Task: estimate the r2SCAN+rVV10 result for SiHCl3(ads) on surface-fluorinated α-phase Al2O3(0001) with 15.3 bridging F per 100 Å² (coverage 0.73 per nm², intact).
Answer: deformation energy of the surface 0.00 eV, adsorbate deformation energy 0.00 eV, interaction energy of the strained adsorbate and surface in the distortion/interaction analysis -0.32 eV, nonlocal dispersion contribution to the adsorption energy -0.25 eV, ΔZPVE upon adsorption 0.01 eV and highest adsorbate harmonic frequency 2301 cm-1